pristine TiN(100) against an amorphous SiO2 surface carrying 4.1 OH groups per nm², initial uptake of bis(cyclopentadienyl)ruthenium after the inhibitor butylphosphonic acid (100 Pa; a layer with a one-molecule gap in each cell wherever it stays), precursor partial pressure 10 Pa by transition-state theory on optB88-vdW//r²SCAN+rVV10 (no better than guessing on published processes) (remark: r2SCAN+rVV10 missed its lab check on sticking probabilities; first steps on ideal surfaces, not a film's selectivity; one patch of a glass that a learned potential made; the limits are for a further step that takes 1 s or no time; the slab has a lower form; this approach missed its lab check on selectivity; uptake on TiN(100) may be too low) -> lower-bound estimate of the decadic logarithm of the uptake-rate ratio of TiN(100) to SiO2 at 150 °C -26.9, upper bound of the log10 uptake-rate ratio of TiN(100) to SiO2 at 150 °C -12.7